Calculated properties

Crystal & Symmetry & System & Theory & Remark & Result \\
\hline
trigonal In6NP5 & P3m1 & Si incorporated on the N sublattice (SiN), 1 out of 4 & r2SCAN & - & cell parameter a 4.113 Å; c-axis lattice parameter 20.07 Å; average of the 4 shortest interatomic distances from the doping site 2.641 Å; relative change in volume per atom 2.069 % \\
RhGaSe3 & - & Zn incorporated on the Ga sublattice (ZnGa) in a sheet, 1 out of 4 & r2SCAN & doubtful & workfunction 5.77 eV \\
tetragonal Cs2YbCl4 & I4/mmm & - & HSE06 & 4f levels left out & calculated width of the largest electronic gap close to EF 6.616 eV; calculated E_gap (HOMO-LUMO) 6.616 eV \\
monoclinic NaTaOCl4 & C2/m & - & MACE-MPA-0+D3(BJ) (machine-learned potential) & without LO-TO splitting & ω_max(Γ) 470 cm^-1 \\
CaAg2Zn2 & I4/mmm & - & vdW-DF3-opt1 & doubtful: it includes the strain energy of another functional's geometry & formation energy per atom -0.21 eV/atom \\
hexagonal Hf5Si3 & P6_3/mcm & Zr incorporated on the Hf sublattice (ZrHf) (15-fold site), with 10% zirconium & r2SCAN & - & cell parameter a 7.871 Å; c-axis lattice parameter 5.491 Å; average of the 15 shortest interatomic distances from the doping site 3.188 Å; relative change in volume per atom 0.504 % \\
rhombohedral Fe3SnGe (10-11) surface & R-3m & 12.7 Å thin film & PBEsol & - & total magnetic moment per atom 1.09 μB/atom \\
CdSiN2 & I-42d & - & HSE06 & - & average volume per atom 11.7 A^3/atom \\
Y6Si2SbTe3 & P-1 & Ga substituting for Si, 1 in 6 & r2SCAN & - & density of states within about 0.4 eV of the Fermi energy 0.227 states/eV per atom \\
tetragonal NaAlPo2 & I4/mcm & - & r2SCAN & - & average volume per atom 31.7 A^3/atom \\
Sc2C3N6 & R32 & - & r2SCAN+rVV10 & - & hole effective mass (harmonic mean over directions) 0.915 m₀ \\
cubic WAl12 & Im-3 & Sn incorporated on the Al sublattice (SnAl), 1 out of 24 & TM & - & density of states within about 0.4 eV of the Fermi energy 0.316 states/eV per atom \\
tetragonal B4CO4 (110) surface & I-4 & 12.1 Å thin film & LDA & - & calculated VBM–CBM gap 3.90 eV \\
PbZnTe2 & P3m1 & sheet, 1 layer & r2SCAN+D3(BJ) & - & hole effective mass (harmonic mean over directions) 1.058 m₀ \\
BaIn3Bi & - & film, in (100) orientation,, approx. thickness 7 Å, Pb instead of the outermost In & PBEsol & doubtful & density of states within about 0.2 eV of the Fermi energy 0.547 states/eV per atom \\
full-Heusler Co2MnGa (110) surface & - & 6.0 Å thin film & r2SCAN & - & density of states within about 0.2 eV of the Fermi energy 0.889 states/eV per atom; spin polarisation of the electronic states near the Fermi level -24.05 %; largest atomic spin magnetic moment 3.573 μB \\
rhombohedral PdNi2Sn4 & R-3m & - & r2SCAN & - & density of states within about 0.4 eV of the Fermi energy 0.349 states/eV per atom \\
monoclinic Al3InPSb3 & Pm & - & HSE06 & - & calculated VBM–CBM gap 0.59 eV \\
InTe & I4/mcm & Sr substituting for In (4-fold site), 1 in 16 & PET-OMat-S (machine-learned potential) & - & ΔE_sub -1.62 eV \\
Fe2Co3 & - & film, in (0001) orientation,, ≈10-Å-thick layer, film plane {111} in the underlying cubic frame & PBEsol & not the ground state & cell parameter a 2.453 Å; mean distance to the closest neighbouring atom 2.448 Å; thickness d from the bottommost to the topmost atom 8.063 Å \\
PdNiGe & P-62m & (10-10) surface, 21.5 Å film & HSE12s & doubtful: it includes the strain energy of another functional's geometry & surface energy σ 1.62 J m-2 \\
trigonal Rb2LiRhH6 & P-3m1 & - & LDA & - & average volume per atom 13.9 A^3/atom \\
rhombohedral MgMnIn4S8 & R3m & Cl incorporated on the S sublattice (ClS) (next to 3 In and 1 Mg), 1 out of 16 & PBEsol & not the ground state; doubtful: the moment doesn't fit the electron count, so bands are partly filled on this k-mesh & density of states within about 0.4 eV of the Fermi energy 0.195 states/eV per atom; spin polarisation of the electronic states near the Fermi level -45.36 %; total magnetic moment per cell 9.52 μB; largest atomic spin magnetic moment 4.217 μB \\
rhombohedral Mn2Cr3AlS8 & R-3m & neutral Al on the Mn site (AlMn), 28-atom supercell & Hartree-Fock & doubtful: the moment doesn't fit the electron count, so bands are partly filled on this k-mesh & total magnetic moment per cell 3.75 μB; largest atomic spin magnetic moment 4.690 μB \\